Simulation summary

r2SCAN run on Al4CuCo3 in P4/mmm finished: Co 3d partial density of states at the Fermi level per eV per Co atom = 0.34, Cu 3d partial density of states at the Fermi level per eV per Cu atom = 0.057, Al 3p partial density of states at the Fermi level per eV per Al atom = 0.12
r2SCAN run on La2Ir4AuGe3 in P-4m2 finished: La 5d partial density of states at the Fermi level per eV per La atom = 0.50, La 4f partial density of states at the Fermi level per eV per La atom = 0.091, Ir 5d partial density of states at the Fermi level per eV per Ir atom = 0.44, Au 5d partial density of states at the Fermi level per eV per Au atom = 0.16, Ge 4s partial density of states at the Fermi level per eV per Ge atom = 0.062, Ge 4p partial density of states at the Fermi level per eV per Ge atom = 0.34
r2SCAN run on Y2TaIr4Ga3 in P-4m2 finished: Y 4d partial density of states at the Fermi level per eV per Y atom = 0.67, Ta 5d partial density of states at the Fermi level per eV per Ta atom = 0.95, Ir 5d partial density of states at the Fermi level per eV per Ir atom = 0.37, Ga 4s partial density of states at the Fermi level per eV per Ga atom = 0.050, Ga 4p partial density of states at the Fermi level per eV per Ga atom = 0.35
r2SCAN run on RhMnNbTi in P4mm finished: Ti 3d partial density of states at the Fermi level per eV per Ti atom = 0.35, Nb 4d partial density of states at the Fermi level per eV per Nb atom = 0.59, Mn 3d partial density of states at the Fermi level per eV per Mn atom = 0.30, Rh 4d partial density of states at the Fermi level per eV per Rh atom = 0.26
r2SCAN+rVV10 run on IrAg2NaCl8 in P2/m finished: Ag 4d partial density of states at the Fermi level per eV per Ag atom = 0.52, Ir 5d partial density of states at the Fermi level per eV per Ir atom = 2.02, Cl 3p partial density of states at the Fermi level per eV per Cl atom = 0.41
r2SCAN run on Na4Pb in I4/m finished: Pb 6s partial density of states at the Fermi level per eV per Pb atom = 0.014, Pb 6p partial density of states at the Fermi level per eV per Pb atom = 0.74
r2SCAN run on Rh2ZnGe in Fm-3m finished: Rh 4d partial density of states at the Fermi level per eV per Rh atom = 0.43, Zn 3d partial density of states at the Fermi level per eV per Zn atom = 0.008, Ge 4s partial density of states at the Fermi level per eV per Ge atom = 0.094, Ge 4p partial density of states at the Fermi level per eV per Ge atom = 0.24
r2SCAN run on PdNiLa2Si4 in Amm2 finished: La 5d partial density of states at the Fermi level per eV per La atom = 0.52, La 4f partial density of states at the Fermi level per eV per La atom = 0.085, Ni 3d partial density of states at the Fermi level per eV per Ni atom = 0.43, Pd 4d partial density of states at the Fermi level per eV per Pd atom = 0.19, Si 3p partial density of states at the Fermi level per eV per Si atom = 0.26